* hydroxylated α-Al2O3(0001) (15.3 bridging OH nm⁻²), reaction O-H* + In(acac)3 → O-In(acac)2* + Hacac (first ligand exchange), computational cell spanning 1.37 nm^2: r2SCAN+rVV10 (remark: this method missed its lab check on barriers; a higher saddle may lie on the way; crowded by its periodic images) barrier height ΔE‡ referenced to the adsorbed reactant state 1.32 eV, TS energy relative to isolated reactants -0.61 eV, reverse barrier from the adsorbed products 0.28 eV
* H-terminated Si(001)-(2×1), reaction Ga(CH3)3(g) + H* → Ga(CH3)2* + CH4(g) (exchange with a surface group; the two bonds swap partners) at a surface Ge atom next to Si, computational cell spanning 2.36 nm^2: HSE06-D3(BJ)//r2SCAN+rVV10 with a ωB97M-V cluster correction (remark: not checked against measurements) barrier height ΔE‡ referenced to the adsorbed reactant state 1.14 eV, TS energy relative to isolated reactants 0.66 eV, reverse barrier from the adsorbed products 1.97 eV, overall E_a (max. rise from any state to a later state, incl. desorption) 1.14 eV
* Si(100)-2×1 with the dangling bond of every dimer atom saturated by one H, etch step (*Si)2(*SiH)Si• + BCl3(g) → (*Si)2(*SiH)SiCl + BCl2(g) (the dangling bond taking Cl from BCl3), lateral cell size: 1.18 nm²: RPBE//r2SCAN+rVV10 (remark: r2SCAN+rVV10 missed its lab check on barriers; semilocal DFT tends to lower or remove radicals' barriers) ΔE‡ relative to the adsorbed reactants 0.96 eV, TS energy relative to isolated reactants 1.24 eV, reverse barrier from the adsorbed products 0.18 eV, overall E_a (max. rise from any state to a later one, incl. desorption) 1.24 eV
* Ge(100)-2×1 with the dangling bond of every dimer atom saturated by one H, etch step (*Ge)GeI3 → *GeI + GeI2(g) (GeI2 leaving; once the site has reacted with 2 HI), lateral cell size: 1.28 nm²: rev-vdW-DF2//r2SCAN+rVV10 (remark: r2SCAN+rVV10 missed its lab check on barriers) reaction barrier height 0.41 eV, overall E_a (max. rise from any state to a later one, incl. desorption) 0.86 eV